DFT results

Al₁₁RuY (#12) by r2SCAN -> average QTAIM charge of Y 1.57 e, average QTAIM charge of Ru -4.89 e, average QTAIM charge of Al 0.30 e